Simulation summary

## the Σ5 (310)[001] symmetric tilt grain boundary in bcc Mo, pulled along its normal at 0 K with the lateral lattice held, 52-site bicrystal 5.2 Å across at its narrowest with boundaries 13 Å apart, 520 eV cutoff, strain counted from the clean bicrystal's length, tension positive
r²SCAN results
normal stress at 0% elongation: -0.1 GPa
normal stress at 3% elongation: 11.1 GPa
normal stress at 6% elongation: 20.0 GPa
normal stress at 9% elongation: 26.9 GPa
normal stress at 10.5% elongation: 29.7 GPa
normal stress at 11.25% elongation: 30.9 GPa

## bare Ge(100), with buckled dimers (p(2×2)), surface Ge atom (bonded to 3 Ge, and to Al of the adsorbate; 0.3 Å below the adsorbate-free surface's top heavy atom) beside reacted AlEt3 (split into C4H10Al (on Ge) and C2H5 (on Ge)), coverage 0.78 per nm²
PBEsol ΔSCF on r²SCAN+rVV10 geometries results
remark: its lab check passed, but had no case like this; a 3p hole stands in for the 3d one; other products may be lower
Ge 3d5/2 core-level binding energy (CLBE, from the surface's pre-adsorption vacuum level, aligned to one measured peak): 33.63 eV
XPS chemical shift of Ge 3d5/2 from the substrate component: -0.20 eV

## a Ga dangling bond (backed by three N) near the interface of HfO2 on GaN(0001), 0.7 Å into the GaN from interface 1, the Ga face, (0001), of GaN against HfO2, total charge 0, reaction: Ga• + NH3 → Ga-NH2 + H
HISS results
remark: one path at one site in one model; the released atom ends up bonded, not free; an end point may not be fully relaxed; may include a change elsewhere in the stack; the products have a lower arrangement; the end differs between HSE06 and r2SCAN; not checked against measurements
energy of the final state with respect to the neutral dangling bond plus free NH3: -0.11 eV

## a-SiO2 terminated by OH at an areal density of 4.1 nm⁻², band of the symmetric N-C stretch of CH3 bonded to N (one mode per cell) at the reacting site before the step O-H* + (O)2Hf(C5H5)(NMe2)* → (O)3Hf(C5H5)* + HNMe2 (earlier: HfCp(NMe2)3 binds at O-H and loses NMe2 as HNMe2, then the grafted group loses NMe2 as HNMe2 to another O-H), cell area 1.5 nm²
GGA-PBEsol results
remark: one small patch, and a learned potential made the glass
mean length of the bonds involved in the stretch: 1.449 Å

## Re (rhenium) in P63/mmc, hexagonal, freestanding 1-nm-diameter nanowire oriented along the [0001] direction, 24 atoms per unit cell
r²SCAN results
bond deficit of the ideal cut normalised to the bulk bond count (r_cut = 3.29 Å): 25 %
proportion of under-coordinated atoms in the unrelaxed, as-cut geometry: 75 %

## V_Ge near the SiO2/Si0.5Ge0.5(001) interface with Si0.5Ge0.5 coherently strained to Si, 9.1 Å deep on the Si0.5Ge0.5 side of interface 2, site with 2 Ge and 2 Si bonds, EF = E_VBM(Si0.5Ge0.5), μ from Ge
HSE results
remark: one site in one model; a nearby site is lower; a lower state of another sort isn't counted; not converged with the cell's size; not checked against measurements
E_f (q = -2): 4.10 eV

## amorphous Ga2O3, O atom (bonded to 3 Ga; 2.90 Å from the defect) at an O vacancy (charge 0; the missing O was bonded to 3 Ga; nearest metals Ga at 1.4 Å, Ga at 1.7 Å, Ga at 2.3 Å, Ga at 3.0 Å and Ga at 3.6 Å)
r²SCAN results
remark: not checked against measurements; a learned potential made the glass; with the core hole its sign may differ
O 1s XPS binding energy shift (initial-state approximation) referenced to the mean of all O sites in the defect-free film: -0.13 eV
O 1s BE shift (initial state only, same atom, defective minus pristine): -0.18 eV

## single iron adatom at the B-type step edge, with its triangular microfacet, on ruthenium (0001)
transition-state theory on r²SCAN+rVV10 with PBEsol's prefactor results
remark: this method missed its lab check on barriers; the program warned about an electronic state; the slab's magnetism may be an artefact
terrace site-to-site jump frequency per path at 25 °C: 2.3e+08 s⁻¹
terrace site-to-site jump frequency per path at 100 °C: 1.5e+09 s⁻¹
terrace site-to-site jump frequency per path at 250 °C: 1.4e+10 s⁻¹
terrace site-to-site jump frequency per path at 400 °C: 4.5e+10 s⁻¹

## a-HfO2-coated a-SiO2, interstitial O (charge -2; 0.3 Å into the amorphous SiO2 from the interface; nearest its centre are O at 0.0 Å, Si at 1.6 Å and Hf at 2.1 Å) in a stack
PBEsol on HSE06 geometries results
remark: atoms' shifts narrowly missed their lab check; one small model of the interface; includes a wider rearrangement of the stack; atoms move off their sites
initial-state Si 2p XPS shift produced by the defect at a single atomic site 1.6 Å from its center: -0.45 eV
initial-state Hf 4f XPS shift produced by the defect at a single atomic site 2.1 Å from its center: -0.61 eV
initial-state Hf 4f XPS shift produced by the defect at a single atomic site 2.3 Å from its center: -0.14 eV
defect-induced O 1s core-level binding energy shift (initial-state approximation, single atom at 2.4 Å from the defect centre, lower-valued of 2 groups there): -0.47 eV
initial-state O 1s core-level shift (CLS) in binding energy due to the defect for a single atom at 2.4 Å from its centre (higher in value of 2 inequivalent sites there): -0.32 eV
initial-state O 1s XPS shift produced by the defect at a single atomic site 2.6 Å from its center: -0.35 eV

## wurtzite AlN co-doped with Mg (16.7% of cation sites) and Zr (16.7% of cation sites), (0001) layer under equibiaxial strain of -2%, one Al32Mg8Zr8N48 special quasi-random cell, domain-wall-free polarity inversion through the h-BN-like layered structure
r²SCAN+rVV10 results
remark: this method missed its lab check; real films switch at far lower fields
intrinsic Ec from the steepest slope of the path (forward): 32.7 MV/cm
Ec,int from the path's maximum slope, backward direction: 32.1 MV/cm

## Rh(acac)3 adsorbed on Rh(100), acac: acetylacetonate
detailed balance with unit sticking on rev-vdW-DF2 results
remark: this method missed its lab check on binding energies
log₁₀ of the desorption rate coefficient in s⁻¹ at 200 °C: -9.2
log₁₀ of the desorption rate coefficient in s⁻¹ at 300 °C: -3.7
log₁₀ of the desorption rate coefficient in s⁻¹ at 400 °C: 0.0

## cubic Y2O3 in Ia-3, Al on Y's site next to a vacancy of O, charge +1, spin 1/2, on the Y site with 6 O at a mean 2.28 Å, about C1 symmetry, nucleus: O with 4 Y at 2.21 to 2.35 Å, 2.21 Å from the atom with the most spin
PBEsol on HSE06 geometries results
remark: the sign means little, as η is near 1
¹⁷O quadrupolar coupling constant CQ: 0.74 MHz

## unsupported w-AlN(10-10) film (P6_3mc, 6 cation layers), 3×2, bare, 1 Y for Al per cell (92 Å²), dopants in the topmost cation layer
one-shot HSE06 on r²SCAN+rVV10 orbitals and geometries results
remark: the same calculation in r2SCAN+rVV10 missed its lab check
energy of segregation from the film centre (negative if exothermic): -2.271 eV per Y

## rock salt lead monoselenide in Fm-3m, cubic, W incorporated on the Pb sublattice (WPb)
r²SCAN+rVV10 results
d_min(W–Se), q = +1: 2.64 Å
distance of the W atom from the lattice site, charge +1: 0.05 Å

## monoclinic zirconium(IV) oxide, Nb incorporated on the Zr sublattice paired with Sc incorporated on the Zr sublattice (NbZr–ScZr), q = -1, S = 1/2, approximately C1 symmetry
DD-PBE0 on HSE06 geometries results
spin population summed over all Nb atoms: 0.76 electrons
spin population summed over all O atoms: 0.19 electrons
spin population summed over all Sc atoms: 0.00 electrons
spin population summed over all Zr atoms: 0.05 electrons

## gas-phase ligand-exchange product complex for Co(acac)2 + BCl3 → Co(acac)Cl + BCl2OC(CH3)(CHC(CH3)(O)), quartet; acac: acetylacetonate
ωB97M-V//ωB97X-D3(BJ) results
remark: not checked against measurements
enthalpy minus the summed enthalpies of the isolated reactants, all at 298 K: -153.6 kJ/mol